At the PBEsol level, Al₆Cu₂Ru (P-3m1) (remark: without LO-TO splitting) shows an ω_max(Γ) of 305 cm-1. At the MACE-MPA-0 (machine-learned potential) level, Pt₄La₃Ge₂ (C2/m) (remark: without LO-TO splitting) shows an ω_max(Γ) of 201 cm-1. At the PBEsol level, Al₂BP₂As (I-4m2) (remark: without LO-TO splitting) shows an ω_max(Γ) of 629 cm-1. At the PET-OMAD-S (machine-learned potential) level, SnInYBr₆ (P312) (remark: without LO-TO splitting) shows an ω_max(Γ) of 184 cm-1. At the PET-OMat-S (machine-learned potential) level, Ga₂PtMg₆ (P-62m) (remark: without LO-TO splitting) shows an ω_max(Γ) of 282 cm-1. At the rVV10 level, CrLiBr₄ (P2/m) (remark: without LO-TO splitting) shows an ω_max(Γ) of 301 cm-1. According to PET-OMat-S (machine-learned potential), Zn₂AgZr (Fm-3m) (remark: without LO-TO splitting) has an ω_max(Γ) of 201 cm-1. According to PET-OMat-S (machine-learned potential), YB₂C (Pbam) (remark: without LO-TO splitting) has an ω_max(Γ) of 1081 cm-1.